Computed values

Formula	Symmetry	Method	Result
Rb2MoAs2O9	P-1	HSE	calculated energy band gap 4.33 eV
Ac2(CN2)NI	Cmmm	r²SCAN	atomic volume 21.7 Å^3/atom